First-principles data

- m-zirconium dioxide, substitutional Al on the Zr site ($\mathrm{Al_{Zr}}$), charge 0, spin 1/2, about C1 symmetry, nucleus: Zr with 7 O at 2.05 to 2.32 Å, 2.32 Å from the atom with the most spin: DD-PBE0 on HSE06 geometries (remark: a lower, rearranged state exists; the isotropic part is numerically unsure by about 3 MHz; the isotropic part lacks core polarization) isotropic ⁹¹Zr hyperfine coupling a 8.17 MHz
- HfZrO4 (Pc), vacancy of O next to a vacancy of O, polar orthorhombic phase, Hf and Zr in alternate (001) planes, charge -1, spin 1/2, on the O site with 2 Hf and 2 Zr at a mean 2.19 Å and the O site with 2 Hf and 2 Zr at a mean 2.19 Å, about C1 symmetry, nucleus: Zr with 5 O at 2.12 to 2.28 Å, with the most spin: PBEsol on HSE06 geometries (remark: hardly checked against measurements for such a metal; this charge is never the stable one; much of the isotropic part may be the PAW potential's error; the isotropic part is numerically unsure by about 3 MHz; the orbital term is left out, and may be large; the isotropic part lacks core polarization) isotropic ⁹¹Zr hyperfine coupling a 24.2 MHz